crystal & symmetry & system & method & work function [eV] \\
\hline
Ru$_{2}$GeSn & P4/mmm & (110) surface plane, film thickness 6.5 Å & r2SCAN meta-GGA & 4.65 \\